Simulation summary

Within DFT-r2SCAN, interstitial B at the Σ3 (111)[1-10] symmetric tilt grain boundary in RuAl with the CsCl structure (most stable interstitial site that displaces no host atom, one solute atom per 0.62 nm²) (remark: not checked against measurements) is found to have a ΔE_seg (bulk interstitial reference in RuAl, negative = segregation favored) of 0.14 eV.
Within HSE06 ΔSCF on r2SCAN geometries, Te on As's site in zinc-blende GaAs (F-43m) (charge +1, atom: Ga with 3 As at 2.43 Å and 1 Te at 2.68 Å, 2.7 Å from the defect) (remark: such values missed their lab check, which had only other elements; one k-point can split like atoms by about 0.3 eV) is found to have a Ga 2p core-level binding energy shift from the defect-free crystal of 0.48 eV.
Within BEEF-vdW on rescaled rev-vdW-DF2 geometries, inward diffusion of N at the Mo(100) surface (the most weakly bound atom of an adsorbed layer of 10.1 N atoms/nm² (8 per cell), with the others left on the surface, from its most stable site up to 2.15 Å deep to that 2.15 to 4.3 Å deep) (remark: not checked against measurements) is found to have an overall classical barrier height (ZPE excluded) of 1.81 eV.
A C atom (in C4H12NOSi; bonded to 3 H and C; one of 3 alike) of the adsorbed product of the step O-SiH2(NHtBu)* + OH → O-SiH(NHtBu)(OH)* + H (earlier: SiH2(NHtBu)2 binds at O-H and loses NHtBu as tBuNH2) on α-cristobalite SiO2(101) with 4.9 single silanols per nm² (coverage 0.61 per nm²) was studied in PBEsol ΔSCF on r2SCAN+rVV10 geometries (remark: its lab check passed, but had no case like this; the product may have lower forms), where its EB(C 1s) (adsorbate-free surface E_vac = 0, calibrated to one experimental line) equals 290.28 eV.